Calculated properties

r2SCAN+rVV10//rev-vdW-DF2 gives cyclo[CH(SiH)CHCHCHCH](ads) → cyclo[CH(Si)CHCHCHCH](ads) + H(ads) over Si-terminated CoSi2 (111) (remark: the same calculation in rev-vdW-DF2 missed its lab check) an ETS − EIS, with the adsorbed reactant as initial state of 0.91 eV.
ωB97M-V//ωB97X-D3(BJ) predicts that RuO(OH)⁺ → RuO⁺ + OH (gas phase) (remark: not checked against measurements; a ground state's spin is unsure) has a 0 K dissociation energy of 3.82 eV.
r2SCAN+rVV10 predicts that the band of the O-H stretch of hydrogen-bonded OH bonded to two Al (the highest in wavenumber of 4 such; one mode per cell) at the reacting site before the step O-H* + O-MoF5* → (O)2MoF4* + HF (earlier: MoF6 binds at O-H and loses F as HF) on hydroxylated alpha-Al2O3 (0001) carrying 15.3 × 10¹⁴ bridging OH/cm² (slab model with a cell area of 1.4 nm²) (remark: not checked against measurements) has an out-of-plane IR intensity per cell of 77 km/mol.
r2SCAN meta-GGA predicts that interstitial oxygen at the Σ = 11 (113)[1-10] symmetrical tilt grain boundary in fluorite-type NiSi2 (lowest-energy site, one solute atom per 0.72 nm²) has a shortest O-Si distance from the solute of 1.63 angstrom, an O solute charge from Bader analysis of -1.69 e and a Voronoi polyhedral volume of the O solute atom of 13.2 Å³.